- WSi (space group P4/nmm): DFT-LDA mean atomic volume 13.8 Å^3/atom
- TaHfCN (space group R3m): DFT (PBEsol) mean atomic volume 11.2 Å^3/atom
- ordered Mg₀.₈Zn₀.₂S₀.₄Te₀.₄Se₀.₂ (space group Cm): DFT (PBEsol) mean atomic volume 26.3 Å^3/atom
- Sr₂CdCu (space group R3m): r2SCAN meta-GGA mean atomic volume 35.8 Å^3/atom